First-principles data

With RPBE on r2SCAN geometries, we obtain for Ga on Zr's site in ZrSi2 in Cmcm (remark: not checked against measurements) a solution energy (against bulk Ga and bulk Zr) of 4.12 eV.
Calculations on an O atom (in OH; bonded to H, and to 2 Ga of the surface) of the adsorbed product of the step H2O → OH* + H* (H2O dissociates at a bond to H) on clean β-Ga2O3(010) surface (areal coverage of 0.73 per square nanometer) with PBEsol ΔSCF on r2SCAN+rVV10 geometries (remark: its lab check passed, but had no case like this; the surface is metastable, as it has a lower form; the product may have lower forms) yield a core-level O 1s binding energy (from the vacuum level of the adsorbate-free surface, calibrated to one measured line) of 538.29 eV and a core-level O 1s binding-energy shift (relative to the substrate's own line) of 1.86 eV.